Computed values

crystal & system & method & remark & segregation energy from a substitutional site in bulk Rh (negative if bound) (most stable site) [eV] \\
\hline
Cl at the Σ7 symmetric tilt GB with (321) boundary plane and [$\bar{1}$11] rotation axis in fcc Rh & one solute atom per 0.81 nm² & PBEsol & the same calculation in r2SCAN missed its lab check & -1.63 \\